With DFT-r2SCAN, we obtain for SiC (F-43m) (under a constant hydrostatic tension of 2 GPa, in tension along [100], other stresses relaxed, stress and strain counted from the hydrostatic state) a strain enthalpy (at 15% tensile strain) of 262.5 meV/atom, a strain enthalpy (at 17.5% tensile strain) of 355.7 meV/atom, a strain enthalpy (at 20% tensile strain) of 461.2 meV/atom, a strain enthalpy (at 22.5% tensile strain) of 578.0 meV/atom, a strain enthalpy (at 25% tensile strain) of 704.9 meV/atom and a strain enthalpy (at 27.5% tensile strain) of 840.5 meV/atom.
With DFT-r2SCAN, we obtain for cubic ruthenium (Ru) (Fm-3m, no. 225) (uniaxial tension along [111] superimposed on a constant hydrostatic pressure of 8 GPa, other stress components relaxed, stress and strain relative to the hydrostatic state) (remark: past the first instability in r2SCAN) a strain enthalpy (at 5% tensile strain) of 61.2 meV/atom, a strain enthalpy (at 7.5% tensile strain) of 130.0 meV/atom, a strain enthalpy (at 10% tensile strain) of 217.2 meV/atom, a strain enthalpy (at 12.5% tensile strain) of 317.6 meV/atom, a strain enthalpy (at 15% tensile strain) of 426.6 meV/atom and a strain enthalpy (at 17.5% tensile strain) of 540.0 meV/atom.
With DFT-r2SCAN, we obtain for cubic zirconium nitride (ZrN) (Fm-3m, no. 225) ((110)[1-10] shear at a constant hydrostatic pressure of 8 GPa, other stress components relaxed, stress and strain relative to the hydrostatic state) (remark: past the first instability in r2SCAN) a strain enthalpy (at 14% shear strain) of 164.1 meV/atom, a strain enthalpy (at 17.5% shear strain) of 242.1 meV/atom, a strain enthalpy (at 21% shear strain) of 322.1 meV/atom and a strain enthalpy (at 24.5% shear strain) of 401.0 meV/atom.
With DFT-r2SCAN, we obtain for hexagonal tungsten carbide (WC) (P-6m2, no. 187) (WC prototype, tensile loading in the [2-1-10] direction at fixed hydrostatic pressure P = 4 GPa, other stresses relaxed, stress and strain referenced to equilibrium at P) a strain enthalpy (at 15% tensile strain) of 335.1 meV/atom, a strain enthalpy (at 17.5% tensile strain) of 430.2 meV/atom, a strain enthalpy (at 20% tensile strain) of 529.9 meV/atom, a strain enthalpy (at 22.5% tensile strain) of 631.7 meV/atom, a strain enthalpy (at 25% tensile strain) of 733.1 meV/atom and a strain enthalpy (at 27.5% tensile strain) of 831.8 meV/atom.
Calculations on TaAl3 (I4/mmm) (D022 structure, under a constant hydrostatic pressure of 8 GPa, in shear on (001) along [010], other stresses relaxed, stress and strain counted from the hydrostatic state) with DFT-r2SCAN yield a strain enthalpy (at 21% shear strain) of 238.5 meV/atom.
Calculations on cubic platinum dialuminide (PtAl2) (Fm-3m, no. 225) (fluorite lattice, [111] tensile loading under constant 8 GPa hydrostatic confinement, all other strains free to relax, stress and strain as increments from the hydrostatic preload) with DFT-r2SCAN (remark: past the first instability in r2SCAN) yield a strain enthalpy (at 22.5% tensile strain) of 235.4 meV/atom, a strain enthalpy (at 25% tensile strain) of 279.8 meV/atom, a strain enthalpy (at 27.5% tensile strain) of 327.1 meV/atom, a strain enthalpy (at 30% tensile strain) of 376.5 meV/atom, a strain enthalpy (at 32.5% tensile strain) of 427.1 meV/atom and a strain enthalpy (at 35% tensile strain) of 478.3 meV/atom.
With DFT-r2SCAN, we obtain for hexagonal zinc oxide (ZnO) (P63mc, no. 186) (hexagonal wurtzite, uniaxial [2-1-10] tension superimposed on a constant hydrostatic tensile preload of 2 GPa, other stresses relaxed, stress and strain zeroed after preloading) a strain enthalpy (at 15% tensile strain) of 87.8 meV/atom, a strain enthalpy (at 17.5% tensile strain) of 114.4 meV/atom, a strain enthalpy (at 18.2% tensile strain) of 122.5 meV/atom and a strain enthalpy (at 20% tensile strain) of 141.3 meV/atom.